Calculated properties

Within HISS, Mg2CdZnSe4 (Cm) is found to have a theoretical band gap of 3.0 eV.